Ge₂BiSb₃S₈ (space group Cm) / HSE06@PBE (remark: doubtful: the step to a band edge, which was taken from another method's bands, may not hold here) / computed smallest direct gap 0.218 eV
CdTeMoO6, sheet / GLLB-SC / computed smallest direct gap 5.113 eV
wurtzite ZnSe (space group P63mc), -1% biaxial strain in the (0001) plane / HSE06@PBE / computed smallest direct gap 2.444 eV [experimental value: unstrained ZnSe (wurtzite, P63mc): band gap 2.8 eV (300 K, direct)]
natisite-type Li₂TiGeO₅ / LDA / computed smallest direct gap 3.799 eV